First-principles data

| Formula | Space group | Method | Result |
|---|---|---|---|
| MnFe | Cm | DFT-r2SCAN | 3d-projected electron count per Mn site in the occupied bands 5.7; barycentre of the filled part of the Mn 3d band referenced to the Fermi energy -2.66 eV; 3d-projected electron count per Fe site in the occupied bands 6.8; barycentre of the filled part of the Fe 3d band referenced to the Fermi energy -2.48 eV |
| beta-K2SO4-type Rb2ZnBr4 | - | r2SCAN+rVV10 | 4p-projected electron count per Rb site in the occupied bands 6.0; rubidium 4p band centre (filled states only, valence band top at zero) -9.30 eV; 3d-projected electron count per Zn site in the occupied bands 10; zinc 3d band centre (filled states only, valence band top at zero) -5.36 eV; 4p-projected electron count per Br site in the occupied bands 5.7; bromine 4p band centre (filled states only, valence band top at zero) -1.17 eV |